DFT results

Formula; System; Theory; avg. d(Sn–N_amine) [Å]; Mean Sn–O(hydroxo) distance [Å]; H-bond count with outer waters (solute as donor); Number of hydrogen bonds donated to the solute by outer-shell water molecules
aqueous [Sn(C2H8N2)(C2H9N2)(OH)]²⁺ ion; "seesaw, singlet, ligand bound by 3 amine N, protonated at amine N; ligand, in any protonation state: ethylenediamine"; B3LYP-D4/C-PCM with 12 explicit outer waters; 2.455; 2.122; 5; 1